We ran isotropic Eliashberg theory in r²SCAN on Ti4VMo3C8 (space group R-3m, no. 166) and found that its Tc obtained from the isotropic Eliashberg equations with the r²SCAN functional is 10.9 K.
We ran r²SCANh on Cs7Li4TlTa4O16 (space group Pm) and found that its electronic contribution to the dielectric constant is 2.88, its min. optical phonon freq. (Γ point) is -32 1/cm and its highest optical phonon frequency for q → 0 including the nonanalytic term is 895 1/cm.